- InGaZnO4 quenched into the amorphous state at 270 K ps⁻¹, O atom (bonded to 1 In and 3 Zn; 2.89 Å from the defect) at an O vacancy (charge 0; the missing O was bonded to 1 In and 2 Zn; nearest metals Zn at 1.4 Å, In at 1.7 Å, Zn at 1.8 Å, In at 3.2 Å and Zn at 3.5 Å): LAK on r2SCAN geometries (remark: such values missed their lab check; a learned potential made the glass; the structure isn't a minimum in HSE06) quadrupole coupling C_Q of ¹⁷O 1.93 MHz
- amorphous indium gallium zinc oxide with an atomic ratio of In:Ga:Zn = 1:4:1, O atom (bonded to 1 In and 2 Ga; 3.15 Å from the defect) at an O vacancy (charge +2; the missing O was bonded to 1 In and 2 Ga; nearest metals Ga at 1.7 Å, Ga at 2.1 Å, In at 2.8 Å, Zn at 3.0 Å and Ga at 3.4 Å): LAK on r2SCAN geometries (remark: such values missed their lab check; a learned potential made the glass) quadrupole coupling C_Q of ¹⁷O 5.83 MHz
- amorphous indium gallium zinc oxide with an atomic ratio of In:Ga:Zn = 3:1:1, O atom (bonded to 1 Ga and 2 Zn; 2.73 Å from the defect) at an O vacancy holding one H (charge +1; as H on metal; the missing O was bonded to 1 In and 3 Zn; nearest metals In at 2.0 Å, Zn at 2.1 Å, Zn at 2.2 Å, Zn at 2.7 Å and Zn at 3.2 Å): DFT (r2SCAN) (remark: such values missed their lab check; a learned potential made the glass; the sign means little, as η is near 1) quadrupole coupling C_Q of ¹⁷O 4.25 MHz, field-gradient asymmetry η 0.97
- amorphous indium gallium zinc oxide with an atomic ratio of In:Ga:Zn = 2:1:1, O atom (bonded to 1 In and 2 Ga; to 1 In, 2 Ga and 1 Zn without the defect; 2.60 Å from the defect) at interstitial H (charge -1; as a hydroxyl; nearest metals Ga at 2.4 Å, Zn at 2.6 Å, Ga at 2.6 Å, Ga at 2.6 Å and In at 2.9 Å): LAK on r2SCAN geometries (remark: such values missed their lab check; a learned potential made the glass; the structure isn't a minimum in HSE06; metals trap two of the electrons, and in HSE06 such forms are almost never as stable as charge +1; includes a lasting rearrangement of the glass) quadrupole coupling C_Q of ¹⁷O 5.31 MHz
- amorphous InGaO_x (In/Ga = 1/2), O atom (bonded to 1 In and 2 Ga at 1.85 to 2.28 Å), quenched sample no. 1, free of defects: LAK on r2SCAN geometries (remark: such values missed their lab check; a learned potential made the glass) quadrupole coupling C_Q of ¹⁷O 4.15 MHz
- amorphous indium gallium zinc oxide with an atomic ratio of In:Ga:Zn = 1:3:6, O atom (bonded to 2 In and 2 Zn; 3.76 Å from the defect) at an O vacancy holding two H (charge 0; as two H on metals; the missing O was bonded to 1 In, 1 Ga and 2 Zn; nearest metals Ga at 1.8 Å, Zn at 1.8 Å, Zn at 2.5 Å, In at 2.9 Å and Zn at 3.5 Å): DFT (r2SCAN) (remark: such values missed their lab check; a learned potential made the glass; includes a lasting rearrangement of the glass) quadrupole coupling C_Q of ¹⁷O 2.28 MHz, field-gradient asymmetry η 0.85
- amorphous In-Ga-Zn oxide (In:Ga:Zn = 10:1:1), O atom (bonded to 3 In and 1 Ga; 3.90 Å from the defect) at an O vacancy holding two H (charge +2; as one H on metal and a hydroxyl; the missing O was bonded to 3 In and 1 Zn; nearest metals In at 1.9 Å, In at 2.3 Å, Zn at 2.6 Å, In at 2.8 Å and In at 3.4 Å): LAK on r2SCAN geometries (remark: such values missed their lab check; a learned potential made the glass) quadrupole coupling C_Q of ¹⁷O -3.08 MHz
- amorphous indium gallium zinc oxide with an atomic ratio of In:Ga:Zn = 1:1:2, O atom (neighbours Ga at 1.81 Å (which has 4 O), In at 2.13 Å (5 O), In at 2.19 Å (5 O); 2.43 Å from the defect) at interstitial H (charge -1; as H on metal; nearest metals In at 1.8 Å, In at 2.0 Å, In at 2.9 Å, Zn at 3.0 Å and Zn at 3.0 Å): HSE06 on r2SCAN geometries (remark: such values missed their lab check; a learned potential made the glass; usually not the lowest form at this charge; includes a lasting rearrangement of the glass) quadrupole coupling C_Q of ¹⁷O 4.00 MHz, field-gradient asymmetry η 0.56
- a-Ga2O3, O atom (bonded to 3 Ga; 2.57 Å from the defect) at interstitial H (charge -1; as H on metal; nearest metals Ga at 1.5 Å, Ga at 2.7 Å, Ga at 2.9 Å, Ga at 3.1 Å and Ga at 3.4 Å): DFT (r2SCAN) (remark: such values missed their lab check; a learned potential made the glass; usually not the lowest form at this charge) quadrupole coupling C_Q of ¹⁷O 5.92 MHz, field-gradient asymmetry η 0.62
- amorphous InGaO_x (In/Ga = 2/1), O atom (bonded to 4 In; 2.70 Å from the defect) at interstitial H (charge -1; as H on metal; nearest metals In at 1.9 Å, In at 1.9 Å, In at 2.8 Å, In at 3.0 Å and In at 3.3 Å): DFT (r2SCAN) (remark: such values missed their lab check; a learned potential made the glass; usually not the lowest form at this charge; includes a lasting rearrangement of the glass) quadrupole coupling C_Q of ¹⁷O 2.59 MHz, field-gradient asymmetry η 0.87
- amorphous InZnO_x (In/Zn = 1/3), O atom (bonded to 1 In and 3 Zn at 1.97 to 2.16 Å), quenched sample no. 1, free of defects: r2SCAN with semicore states (remark: such values missed their lab check; a learned potential made the glass) quadrupole coupling C_Q of ¹⁷O 1.39 MHz